DFT results

Ni2SnGe (space group P-6m2) was studied in r2SCAN meta-GGA, where its imaginary part of the dielectric constant due to interband transitions at 3 eV equals 12 and its imaginary part of the dielectric constant due to interband transitions at 5 eV equals 8.6.
Mo5W3 (space group Amm2, #38) was studied in r2SCAN meta-GGA, where its imaginary part of the dielectric constant due to interband transitions at 3 eV equals 24 and its imaginary part of the dielectric constant due to interband transitions at 5 eV equals 26.
Within r²SCAN+rVV10, NbCoTe5 (space group Cmcm, #63) is found to have an imaginary part of the dielectric constant due to interband transitions at 3 eV of 13 and an imaginary part of the dielectric constant due to interband transitions at 5 eV of 7.7.
GaZn5 (space group Amm2, #38) was studied in r2SCAN meta-GGA, where its imaginary part of the dielectric constant due to interband transitions at 0.5 eV equals 47, its imaginary part of the dielectric constant due to interband transitions at 0.75 eV equals 51, its imaginary part of the dielectric constant due to interband transitions at 1 eV equals 53, its imaginary part of the dielectric constant due to interband transitions at 1.25 eV equals 42, its imaginary part of the dielectric constant due to interband transitions at 1.5 eV equals 46 and its imaginary part of the dielectric constant due to interband transitions at 2 eV equals 52.
Within r2SCAN meta-GGA, Pd4GeSe8 (space group R-3m, #166) is found to have an imaginary part of the dielectric constant due to interband transitions at 0.5 eV of 30, an imaginary part of the dielectric constant due to interband transitions at 0.75 eV of 22, an imaginary part of the dielectric constant due to interband transitions at 1 eV of 20, an imaginary part of the dielectric constant due to interband transitions at 1.25 eV of 23, an imaginary part of the dielectric constant due to interband transitions at 1.5 eV of 27 and an imaginary part of the dielectric constant due to interband transitions at 2 eV of 22.
Within r²SCAN+rVV10, Ag2Te2S (space group C2/m) is found to have an imaginary part of the dielectric constant due to interband transitions at 3 eV of 7.3 and an imaginary part of the dielectric constant due to interband transitions at 5 eV of 6.6.
Ga3CuY2 (space group Fmmm, #69) was studied in r2SCAN meta-GGA, where its imaginary part of the dielectric constant due to interband transitions at 0.5 eV equals 56, its imaginary part of the dielectric constant due to interband transitions at 0.75 eV equals 22, its imaginary part of the dielectric constant due to interband transitions at 1 eV equals 18, its imaginary part of the dielectric constant due to interband transitions at 1.25 eV equals 16, its imaginary part of the dielectric constant due to interband transitions at 1.5 eV equals 21 and its imaginary part of the dielectric constant due to interband transitions at 2 eV equals 12.
BiPd4Ba2As3 (space group P-4m2, #115) was studied in r2SCAN meta-GGA, where its imaginary part of the dielectric constant due to interband transitions at 3 eV equals 7.4 and its imaginary part of the dielectric constant due to interband transitions at 5 eV equals 7.6.
Pd5Sc6 (space group Cmmm, #65) was studied in r2SCAN meta-GGA, where its imaginary part of the dielectric constant due to interband transitions at 3 eV equals 5.6 and its imaginary part of the dielectric constant due to interband transitions at 5 eV equals 13.
Within r2SCAN meta-GGA, Y2NbPd9 (space group P4/mmm) is found to have an imaginary part of the dielectric constant due to interband transitions at 0.5 eV of 3.2, an imaginary part of the dielectric constant due to interband transitions at 0.75 eV of 9.3, an imaginary part of the dielectric constant due to interband transitions at 1 eV of 17, an imaginary part of the dielectric constant due to interband transitions at 1.25 eV of 20, an imaginary part of the dielectric constant due to interband transitions at 1.5 eV of 31 and an imaginary part of the dielectric constant due to interband transitions at 2 eV of 32.
Sn2Cu2ScLa (space group P-3m1, #164) was studied in r2SCAN meta-GGA, where its imaginary part of the dielectric constant due to interband transitions at 0.5 eV equals 28, its imaginary part of the dielectric constant due to interband transitions at 0.75 eV equals 23, its imaginary part of the dielectric constant due to interband transitions at 1 eV equals 23, its imaginary part of the dielectric constant due to interband transitions at 1.25 eV equals 17, its imaginary part of the dielectric constant due to interband transitions at 1.5 eV equals 16 and its imaginary part of the dielectric constant due to interband transitions at 2 eV equals 16.
Within r2SCAN meta-GGA, Au3Ta (space group Pmmn, #59) is found to have an imaginary part of the dielectric constant due to interband transitions at 0.5 eV of 25, an imaginary part of the dielectric constant due to interband transitions at 0.75 eV of 37, an imaginary part of the dielectric constant due to interband transitions at 1 eV of 35, an imaginary part of the dielectric constant due to interband transitions at 1.25 eV of 35, an imaginary part of the dielectric constant due to interband transitions at 1.5 eV of 26 and an imaginary part of the dielectric constant due to interband transitions at 2 eV of 20.
AgBr2 (space group C2/m, #12) was studied in r²SCAN+rVV10, where its imaginary part of the dielectric constant due to interband transitions at 3 eV equals 0.93 and its imaginary part of the dielectric constant due to interband transitions at 5 eV equals 0.80.
PdCsTe (space group C2/m, #12) was studied in r²SCAN+rVV10, where its imaginary part of the dielectric constant due to interband transitions at 3 eV equals 3.4 and its imaginary part of the dielectric constant due to interband transitions at 5 eV equals 4.8.
Within r2SCAN meta-GGA, GaGd2Ge (space group Amm2, #38) is found to have an imaginary part of the dielectric constant due to interband transitions at 0.5 eV of 8.9, an imaginary part of the dielectric constant due to interband transitions at 0.75 eV of 9.0, an imaginary part of the dielectric constant due to interband transitions at 1 eV of 12, an imaginary part of the dielectric constant due to interband transitions at 1.25 eV of 13, an imaginary part of the dielectric constant due to interband transitions at 1.5 eV of 13 and an imaginary part of the dielectric constant due to interband transitions at 2 eV of 16.
VNb2Ta (space group P4/mmm, #123) was studied in r2SCAN meta-GGA, where its imaginary part of the dielectric constant due to interband transitions at 0.5 eV equals 122, its imaginary part of the dielectric constant due to interband transitions at 0.75 eV equals 95, its imaginary part of the dielectric constant due to interband transitions at 1 eV equals 43, its imaginary part of the dielectric constant due to interband transitions at 1.25 eV equals 26, its imaginary part of the dielectric constant due to interband transitions at 1.5 eV equals 21 and its imaginary part of the dielectric constant due to interband transitions at 2 eV equals 22.
Within r2SCAN meta-GGA, BaGe5 (space group Imma, #74) is found to have an imaginary part of the dielectric constant due to interband transitions at 0.5 eV of 21, an imaginary part of the dielectric constant due to interband transitions at 0.75 eV of 22, an imaginary part of the dielectric constant due to interband transitions at 1 eV of 16, an imaginary part of the dielectric constant due to interband transitions at 1.25 eV of 14, an imaginary part of the dielectric constant due to interband transitions at 1.5 eV of 22 and an imaginary part of the dielectric constant due to interband transitions at 2 eV of 24.
Within r2SCAN meta-GGA, AlInLa6 (space group P4/mmm, #123) is found to have an imaginary part of the dielectric constant due to interband transitions at 0.5 eV of 52, an imaginary part of the dielectric constant due to interband transitions at 0.75 eV of 43, an imaginary part of the dielectric constant due to interband transitions at 1 eV of 45, an imaginary part of the dielectric constant due to interband transitions at 1.25 eV of 41, an imaginary part of the dielectric constant due to interband transitions at 1.5 eV of 36 and an imaginary part of the dielectric constant due to interband transitions at 2 eV of 26.
Within r2SCAN meta-GGA, AuNb4C2O (space group P-6m2, #187) is found to have an imaginary part of the dielectric constant due to interband transitions at 3 eV of 15 and an imaginary part of the dielectric constant due to interband transitions at 5 eV of 7.9.
NbSeS (space group P-3m1) was studied in r²SCAN+rVV10, where its imaginary part of the dielectric constant due to interband transitions at 3 eV equals 10 and its imaginary part of the dielectric constant due to interband transitions at 5 eV equals 9.6.
MnAlGe (space group Cm) was studied in r2SCAN meta-GGA, where its imaginary part of the dielectric constant due to interband transitions at 3 eV equals 25 and its imaginary part of the dielectric constant due to interband transitions at 5 eV equals 13.
La8As3NTe4 (space group R-3m, #166) was studied in r²SCAN+rVV10, where its imaginary part of the dielectric constant due to interband transitions at 0.5 eV equals 21, its imaginary part of the dielectric constant due to interband transitions at 0.75 eV equals 13, its imaginary part of the dielectric constant due to interband transitions at 1 eV equals 8.2, its imaginary part of the dielectric constant due to interband transitions at 1.25 eV equals 5.7, its imaginary part of the dielectric constant due to interband transitions at 1.5 eV equals 2.7 and its imaginary part of the dielectric constant due to interband transitions at 2 eV equals 2.6.
Within r2SCAN meta-GGA, LaPd2Zn (space group R-3m) is found to have an imaginary part of the dielectric constant due to interband transitions at 0.5 eV of 48, an imaginary part of the dielectric constant due to interband transitions at 0.75 eV of 51, an imaginary part of the dielectric constant due to interband transitions at 1 eV of 33, an imaginary part of the dielectric constant due to interband transitions at 1.25 eV of 25, an imaginary part of the dielectric constant due to interband transitions at 1.5 eV of 18 and an imaginary part of the dielectric constant due to interband transitions at 2 eV of 10.
Within r2SCAN meta-GGA, InAgAu2 (space group Fm-3m, #225) is found to have an imaginary part of the dielectric constant due to interband transitions at 0.5 eV of 82, an imaginary part of the dielectric constant due to interband transitions at 0.75 eV of 32, an imaginary part of the dielectric constant due to interband transitions at 1 eV of 11, an imaginary part of the dielectric constant due to interband transitions at 1.25 eV of 7.2, an imaginary part of the dielectric constant due to interband transitions at 1.5 eV of 6.9 and an imaginary part of the dielectric constant due to interband transitions at 2 eV of 15.
Within r2SCAN meta-GGA, Zn5Mg4 (space group I4/mmm, #139) is found to have an imaginary part of the dielectric constant due to interband transitions at 3 eV of 5.8 and an imaginary part of the dielectric constant due to interband transitions at 5 eV of 1.2.
Zn7Rh3 (space group C2/m, #12) was studied in r2SCAN meta-GGA, where its imaginary part of the dielectric constant due to interband transitions at 0.5 eV equals 49, its imaginary part of the dielectric constant due to interband transitions at 0.75 eV equals 32, its imaginary part of the dielectric constant due to interband transitions at 1 eV equals 32, its imaginary part of the dielectric constant due to interband transitions at 1.25 eV equals 27, its imaginary part of the dielectric constant due to interband transitions at 1.5 eV equals 22 and its imaginary part of the dielectric constant due to interband transitions at 2 eV equals 13.
Within r2SCAN meta-GGA, Zn3CuTi4 (space group P4/mmm, #123) is found to have an imaginary part of the dielectric constant due to interband transitions at 0.5 eV of 45, an imaginary part of the dielectric constant due to interband transitions at 0.75 eV of 27, an imaginary part of the dielectric constant due to interband transitions at 1 eV of 23, an imaginary part of the dielectric constant due to interband transitions at 1.25 eV of 17, an imaginary part of the dielectric constant due to interband transitions at 1.5 eV of 19 and an imaginary part of the dielectric constant due to interband transitions at 2 eV of 17.
Within r2SCAN meta-GGA, InAuY2 (space group Amm2, #38) is found to have an imaginary part of the dielectric constant due to interband transitions at 0.5 eV of 23, an imaginary part of the dielectric constant due to interband transitions at 0.75 eV of 41, an imaginary part of the dielectric constant due to interband transitions at 1 eV of 28, an imaginary part of the dielectric constant due to interband transitions at 1.25 eV of 33, an imaginary part of the dielectric constant due to interband transitions at 1.5 eV of 21 and an imaginary part of the dielectric constant due to interband transitions at 2 eV of 14.
Ti4GeSi (space group P4/mcc) was studied in r2SCAN meta-GGA, where its imaginary part of the dielectric constant due to interband transitions at 3 eV equals 14 and its imaginary part of the dielectric constant due to interband transitions at 5 eV equals 12.
D022 Mn3Ge was studied in r2SCAN meta-GGA, where its imaginary part of the dielectric constant due to interband transitions at 3 eV equals 16 and its imaginary part of the dielectric constant due to interband transitions at 5 eV equals 9.4.
Y3CuTe2 (space group C2/m) was studied in r²SCAN+rVV10, where its imaginary part of the dielectric constant due to interband transitions at 3 eV equals 8.4 and its imaginary part of the dielectric constant due to interband transitions at 5 eV equals 9.1.
InTa3C (space group Cmcm, #63) was studied in r2SCAN meta-GGA, where its imaginary part of the dielectric constant due to interband transitions at 0.5 eV equals 45, its imaginary part of the dielectric constant due to interband transitions at 0.75 eV equals 35, its imaginary part of the dielectric constant due to interband transitions at 1 eV equals 33, its imaginary part of the dielectric constant due to interband transitions at 1.25 eV equals 31, its imaginary part of the dielectric constant due to interband transitions at 1.5 eV equals 25 and its imaginary part of the dielectric constant due to interband transitions at 2 eV equals 21.